Simulation summary

According to r²SCAN, Fe2PdCuSb2 in Pmma has a total magnetic moment per atom of 0.90 μB/atom.
At the B3LYP level, X1-thulium oxyorthosilicate (remark: 4f moments left out) shows a total magnetic moment per atom of 0.00 μB/atom.
According to r²SCAN, KAuH2 in R-3m has a total magnetic moment per atom of 0.00 μB/atom.
According to r²SCAN, rhombohedral ZnPr2GeO6 in R-3, no. 148 (remark: 4f moments left out) has a total magnetic moment per atom of 0.00 μB/atom.
According to r2SCAN+rVV10, orthorhombic SnSr3Se4 in Pmm2, no. 25 has a total magnetic moment per atom of 0.00 μB/atom.
According to r²SCAN, Li2BaO2 in C2/c has a total magnetic moment per atom of 0.00 μB/atom.
At the PBEsol level, SrAlSi in P63/mmc shows a total magnetic moment per atom of 0.00 μB/atom.
At the r²SCAN level, rhombohedral ZrCaSr3O6 in R-3c, no. 167 shows a total magnetic moment per atom of 0.00 μB/atom.
At the r²SCAN level, CrB-type SrSi in Cmcm shows a total magnetic moment per atom of 0.00 μB/atom.
At the r²SCAN level, rhombohedral Ni3Mg2Si in R-3m, no. 166 shows a total magnetic moment per atom of 0.00 μB/atom.
According to r²SCAN, SnTe3O8 in Ia-3 has a total magnetic moment per atom of 0.00 μB/atom.
At the r2SCAN+rVV10 level, trigonal InSrSiH in P-3m1, no. 164 shows a total magnetic moment per atom of 0.00 μB/atom.
At the r²SCAN level, rhombohedral Al3Li2AsO8 in R-3m, no. 166 shows a total magnetic moment per atom of 0.00 μB/atom.
At the r2SCAN+rVV10 level, hexagonal AuRaAs in P-6m2, no. 187 shows a total magnetic moment per atom of 0.00 μB/atom.
At the r²SCAN level, SrGdPt2 in Pmmn (remark: the magnetic order is undecided) shows a total magnetic moment per atom of 0.00 μB/atom.
At the r2SCAN+rVV10 level, orthorhombic MgLaI5 in Cmcm, no. 63 shows a total magnetic moment per atom of 0.00 μB/atom.
According to r²SCAN, orthorhombic samarium aluminate in Imma, no. 74 (remark: 4f moments left out) has a total magnetic moment per atom of 0.00 μB/atom.
According to r²SCAN, LaRhSb in Pnma has a total magnetic moment per atom of 0.00 μB/atom.
At the r2SCAN+rVV10 level, monoclinic AuLaC in C2/m, no. 12 shows a total magnetic moment per atom of 0.00 μB/atom.
According to HSE06+D3, rhombohedral calcium tellurite in R-3, no. 148 has a total magnetic moment per atom of 0.00 μB/atom.
According to r2SCAN+rVV10, tetragonal PdCaH2 in P4/mmm, no. 123 has a total magnetic moment per atom of 0.00 μB/atom.
According to r²SCAN, LaCoBN in P4/nmm has a total magnetic moment per atom of 0.00 μB/atom.
According to PBEsol, trigonal thorium ditelluride in P-3m1, no. 164 has a total magnetic moment per atom of 0.00 μB/atom.
According to r²SCAN, Ir3Zn in Pmmn has a total magnetic moment per atom of 0.00 μB/atom.
At the r²SCAN level, monoclinic Mg7Sr6H26 in C2/m, no. 12 shows a total magnetic moment per atom of 0.00 μB/atom.
According to HSE06+D3, tetragonal In2CaSe4 in I-4, no. 82 has a total magnetic moment per atom of 0.00 μB/atom.
At the r²SCAN level, hexagonal SnY2 in P6_3/mmc, no. 194 shows a total magnetic moment per atom of 0.58 μB/atom.
At the PBE level, tetragonal CuPt2 in I4/mmm, no. 139 shows a total magnetic moment per atom of 0.00 μB/atom.
At the r²SCAN level, La3Co4Ge2Si2 in Immm shows a total magnetic moment per atom of 0.04 μB/atom.
According to r²SCAN, orthorhombic CoReP in Pnma, no. 62 has a total magnetic moment per atom of 0.32 μB/atom.
According to PBEsol, CaCdSi in P63/mmc has a total magnetic moment per atom of 0.00 μB/atom.
At the r²SCAN level, trigonal Al2GaB3 in P-3m1, no. 164 shows a total magnetic moment per atom of 0.00 μB/atom.